First-principles data

When silicon-site aluminum (AlSi) in LaPdSi (P63/mmc) (substitution level 1/8) is calculated with r²SCAN, the density of states N(E) averaged over approximately EF ± 0.4 eV is 0.720 states/eV per atom.
When a two-dimensional structure of PbMn2I6 (C2/m) (1L nanosheet) is calculated with HSE06+D3, the net spin moment is 1.11 Bohr magnetons per atom.
When neutral interstitial hafnium (Hf_i) in Hf3PtSe8 (P-3m1) (36-atom simulation cell) is calculated with r2SCAN+D3(BJ), the maximum atomic displacement in the host lattice is 0.079 Å.
When a two-dimensional structure of Mn2CoO6 (C2/m) (1L nanosheet) is calculated with r2SCAN+D3(BJ) (remark: not the ground state), the formation energy is -1.60 eV per atom.
We ran r²SCAN on copper-site iron (FeCu) (next to 1 Au, 1 Cu and 6 Sn) in AuCuSn2 (R-3) (substitution level 1/6) and found that its density of states N(E) averaged over approximately EF ± 0.4 eV is 0.364 states/eV per atom, its spin polarization near EF is -11.75 %, its net spin magnetisation per cell is 2.356 Bohr magnetons and its largest local spin magnetic moment μ_spin is 2.653 Bohr magnetons.
When the (110) facet of Ir4Rh (I4/m) (slab thickness = 4.3 Å) is calculated with r²SCAN, the vacuum work function is 5.15 eV.
We ran TASK on Te substituting for S (site 1 of 8) in Cd3ZnS4 (Pm) (12.5% Te) and found that its calculated max. energy gap near EF is 1.705 eV and its calculated energy separation between the highest filled and lowest empty states is 1.705 eV.
We ran r²SCAN on aluminum-site tin (SnAl) (site 1 of 3) in WAl5 (P6322) (substitution level 1/30) and found that its density of states N(E) averaged over approximately EF ± 0.4 eV is 0.204 states/eV per atom.